We ran r2SCAN+rVV10 on monoclinic Ba₄IrAuI₂ in P2/m, No. 10 and found that its cell volume per atom is 38.6 A^3/atom.
We ran r2SCAN on rhombohedral AgTaO₃ in R-3c, No. 167 and found that its Vzz(Ag) is 3.78 ×10²¹ V/m², its asymmetry parameter of the electric field gradient at Ag is 0.00, its Vzz(Ta) is -0.46 ×10²¹ V/m², its asymmetry parameter of the electric field gradient at Ta is 0.00, its magnitude of CQ(Ta) is 35.1 MHz and its highest nuclear quadrupole resonance frequency of tantalum is 7.53 MHz.
When tetragonal TbMn₂Si₂ in I4/mmm, No. 139 is calculated with r2SCAN, the shear elastic modulus is 73.1 GPa, the E-modulus is 170 GPa, the Poisson ratio (ν) is 0.16, the density ρ is 6.49 g/cm³, the B is 83.1 GPa and the A^U is 0.34.
When triclinic C₇H₁₆F₃NO₃S in P-1, No. 2 is calculated with r2SCAN+rVV10, the elastic modulus c45 is 0.9 GPa, the elastic modulus c46 is -0.1 GPa and the elastic modulus c56 is -0.2 GPa.
We ran r2SCAN+rVV10 on monoclinic NiPdSb₆ in C2/m, No. 12 and found that its formation energy is -0.18 eV atom⁻¹.
When KCdAsCl6 in P312 is calculated with HSE06, the theoretical minimum direct band gap is 4.42 eV, the theoretical band gap with SOC is 4.29 eV and the theoretical direct band gap with SOC is 4.32 eV.
When triclinic MgB₃O₃(OH)₅·5H₂O in P-1, No. 2 is calculated with r2SCAN+rVV10, the elastic modulus c45 is -4.4 GPa, the elastic modulus c46 is -5.7 GPa and the elastic modulus c56 is 2.9 GPa.
When monoclinic ZnNiCr₄O₈ in Cm, No. 8 is calculated with r2SCAN+U, the shear elastic modulus is 56.4 GPa, the E-modulus is 154 GPa, the Poisson ratio (ν) is 0.37, the density ρ is 5.28 g/cm³, the B is 197 GPa and the A^U is 1.8.